{"formula": "amorphous 2:1:1 indium-gallium-zinc oxide", "case": "O atom (bonded to 2 In and 2 Zn; 3.79 Å from the defect) at an O vacancy with one H 2.1 Å away (charge -1; as H on metal; the missing O was bonded to 2 In and 1 Ga; the metals nearest to the vacant site are Ga at 1.5 Å, In at 1.7 Å, In at 2.3 Å, Ga at 3.8 Å and In at 3.9 Å)", "xc": "DFT (r2SCAN)", "remark": "such values missed their lab check; a learned potential made the glass; metals trap two of the electrons, and in HSE06 such forms are almost never as stable as charge +1", "oxygen-17 quadrupolar coupling C_Q [MHz]": 4.31, "asymmetry η_Q of the quadrupole coupling tensor": 0.36}
{"formula": "amorphous In-Ga-Zn oxide (In:Ga:Zn = 1:1:4)", "case": "O atom (bonded to 2 In and 2 Zn; 3.26 Å from the defect) at an O vacancy holding one H (charge -1; as H on metal; the missing O was bonded to 1 In and 3 Zn; nearest metals Zn at 1.7 Å, Zn at 1.9 Å, Zn at 2.0 Å, In at 2.4 Å and Zn at 3.6 Å)", "xc": "DFT (r2SCAN)", "remark": "such values missed their lab check; a learned potential made the glass; it may ionize in a larger cell; metals trap two of the electrons, and in HSE06 such forms are almost never as stable as charge +1; includes a lasting rearrangement of the glass", "oxygen-17 quadrupolar coupling C_Q [MHz]": -1.91, "asymmetry η_Q of the quadrupole coupling tensor": 0.50}
{"formula": "amorphous 3:2:1 indium-gallium-zinc oxide", "case": "O atom (of a hydroxyl; neighbours In at 2.23 Å (which has 6 O), In at 2.27 Å (6 O), In at 2.27 Å (6 O); H at 0.972 Å; 0.97 Å from the defect) at interstitial H (charge -1; as a hydroxyl; nearest metals In at 2.6 Å, In at 2.6 Å, Ga at 2.7 Å, In at 2.7 Å and Ga at 3.0 Å)", "xc": "HSE06 on r2SCAN geometries", "remark": "such values missed their lab check; a learned potential made the glass; it may ionize in a larger cell; metals trap two of the electrons, and in HSE06 such forms are almost never as stable as charge +1", "oxygen-17 quadrupolar coupling C_Q [MHz]": -5.07, "asymmetry η_Q of the quadrupole coupling tensor": 0.30}
{"formula": "non-crystalline Ga-Zn oxide of metal composition Ga:Zn = 1:1", "case": "O atom (neighbours Ga at 1.83 Å (which has 4 O), Ga at 1.93 Å (4 O), Ga at 1.97 Å (4 O); 2.11 Å from the defect) at an O vacancy (charge +2; the missing O was bonded to 2 Ga and 1 Zn; nearest metals Ga at 1.8 Å, Zn at 2.5 Å, Ga at 2.6 Å, Ga at 2.7 Å and Ga at 3.4 Å)", "xc": "LAK on r2SCAN geometries", "remark": "such values missed their lab check; a learned potential made the glass; includes a lasting rearrangement of the glass", "oxygen-17 quadrupolar coupling C_Q [MHz]": 5.35, "asymmetry η_Q of the quadrupole coupling tensor": 0.19}
{"formula": "amorphous 2:1:2 indium-gallium-zinc oxide", "case": "O atom (bonded to 1 In, 1 Ga and 2 Zn; 3.32 Å from the defect) at an O vacancy holding two H (charge +2; as one H on metal and a hydroxyl; the missing O was bonded to 2 In and 1 Zn; nearest metals In at 1.8 Å, Zn at 2.5 Å, Zn at 2.7 Å, In at 2.8 Å and Zn at 3.2 Å)", "xc": "HSE06 on r2SCAN geometries", "remark": "such values missed their lab check; a learned potential made the glass; the structure isn't a minimum in HSE06; includes a lasting rearrangement of the glass", "oxygen-17 quadrupolar coupling C_Q [MHz]": 1.82}
{"formula": "amorphous 2:1:3 indium-gallium-zinc oxide", "case": "O atom (bonded to 2 In, 1 Ga and 2 Zn at 1.89 to 2.50 Å), non-defective cell, melt-quench realization 5", "xc": "HSE06 on r2SCAN geometries", "remark": "such values missed their lab check; a learned potential made the glass", "oxygen-17 quadrupolar coupling C_Q [MHz]": 0.99}
{"formula": "non-crystalline In-Ga oxide of metal composition In:Ga = 1:1", "case": "O atom (bonded to 2 In and 2 Ga; 3.62 Å from the defect) at interstitial H (charge +1; as a hydroxyl; nearest metals In at 2.5 Å, Ga at 2.5 Å, Ga at 2.7 Å, Ga at 3.1 Å and Ga at 3.1 Å)", "xc": "DFT (r2SCAN)", "remark": "such values missed their lab check; a learned potential made the glass; includes a lasting rearrangement of the glass", "oxygen-17 quadrupolar coupling C_Q [MHz]": -2.06, "asymmetry η_Q of the quadrupole coupling tensor": 0.64}
{"formula": "Ga2O3 (amorphous)", "case": "O atom (bonded to 3 Ga at 1.83 to 1.91 Å), non-defective cell, melt-quench realization 7", "xc": "DFT (r2SCAN)", "remark": "such values missed their lab check; a learned potential made the glass", "oxygen-17 quadrupolar coupling C_Q [MHz]": 5.02, "asymmetry η_Q of the quadrupole coupling tensor": 0.43}